DFT results

[r2SCAN molecular dynamics] clean Pt(111) surface, one impact of a neutral 6.8 eV Xe atom, incident at 30° from the normal, on a line that passes 0.92 Å from Pt at the top and 1.86 Å from Pt at the top, slab at 0 K (remark: not checked against measurements; one trajectory, not a mean): kinetic energy of the reflected xenon atom = 2.45 eV, E_f/Ei of the scattered Xe = 36.0 %, outgoing angle of the reflected xenon atom with respect to the surface normal = 37 degrees, scattering angle of reflected Xe relative to the incident direction = 115 degrees
[optB88-vdW//rev-vdW-DF2] CH₂CHCHC* → CHCHCHC* + H* on the Al-terminated θ-CuAl₂(001) surface (remark: not checked against measurements): reaction energy at infinite separation of the adsorbed species = 0.68 eV
[transition-state theory on HSE06-D3(BJ)//r2SCAN+rVV10] clean strained-Si (001) surface (2×1, +1.5% in-plane strain), reaction Ga (adatom) + Si (top layer) → Ga (top layer) + Si (adatom) (an adatom's exchange into the top layer), 2.44 nm² cell (remark: not checked against measurements; a bare dimer is flat rather than buckled in some state; its electronic state is in doubt; on this stretched face a flat dimer may be lower): lg(k/s⁻¹) at 400 °C = 3.5, lg(k/s⁻¹) at 600 °C = 5.6, lg(k/s⁻¹) at 800 °C = 7.0, lg(k/s⁻¹) at 1000 °C = 7.9
[B3LYP-D4/C-PCM with 12 explicit outer waters] neutral complex [GaF₃(H₂O)₃] in water, octahedral, singlet: average first-shell Ga–F distance = 1.904 Å, mean Ga–O(H2O) bond length = 2.027 Å, number of H-bonds donated by the solute to the outer waters = 6, no. of H-bonds accepted from outer H₂O = 5
[r2SCAN+rVV10//rev-vdW-DF2] the reaction CH3I* → CH3* + I* on Ru(0001) (remark: not checked against measurements): reaction energy at infinite separation of the adsorbed species = -2.18 eV
[r2SCAN+rVV10] single Bi adatom on a free-standing h-BN monolayer containing a single B vacancy (remark: not checked against measurements; the saddle is unconfirmed; assumes that the spin changes freely): barrier to cross the sheet from its landing position = 6.94 eV
[rev-vdW-DF2] additional CO on Rh(111) already covered with 4.0 CO/nm², 1.01 nm² cell: net Bader charge of the adsorbate = -0.24 e, adsorbate-induced work function change = 0.17 eV, largest harmonic frequency of the adsorbed species = 1800 1/cm
[HSE06] oxygen vacancy near the a-HfO₂/a-InGa₃Zn₂O₈ interface, 6.3 Å into the amorphous InGa3Zn2O8 from interface 1 (remark: one site in one model; a metastable level; this method missed its lab check): E(+1/0) − EV, with EV of amorphous InGa₃Zn₂O₈ = 1.34 eV